Within PBEsol, ordered Ta0.5Nb0.5P (Imm2, no. 44) (+4.5% uniaxial strain along [010]) is found to have a V/N of 15.8 Å³/atom. A two-dimensional structure of Br2LaZr (+2.4% biaxial strain in its plane) was studied in PET-OMat-S (machine-learned potential), where its strain-induced change in total energy equals 8.434 meV atom⁻¹ and its average in-plane stress (tensile positive) equals 1.617 N/m. Within PBEsol, wurtzite AlSb (P6_3mc, no. 186) (remark: doubtful) is found to have an εs of 12.9. Experiment gives AlSb (F-43m) a static permittivity of 11.2. Within BLYP, CoPdB (Ima2) is found to have a density of states within about 0.2 eV of the Fermi energy of 0.915 states/eV per atom, a spin polarization around the Fermi energy of -41.83 % and a maximum spin magnetic moment on a single atom of 0.824 μB. GeSeTe5V3 (Fmm2, no. 42) was studied in PBE, where its conduction-band effective mass equals 0.50 m₀. Within PBEsol, Al2GaIn3N6 (P3m1, no. 156) (+1.2% biaxial strain in the (11-20) plane) is found to have a V/N of 13.3 Å³/atom. Within PBE, Co4Ag5Sn3 (P3m1) (remark: doubtful: it includes the strain energy of another functional's geometry) is found to have a formation enthalpy of 0.28 eV/atom. Within PBE, Eu2AgCuAs2 (P-6m2) is found to have a maximum spin magnetic moment on a single atom of 6.992 μB.